Simulation summary

B20 iron monogermanide, single Fe ↔ Ge site swap, charge: 0 by r2SCAN -> E_f (close antisite pair) 2.01 eV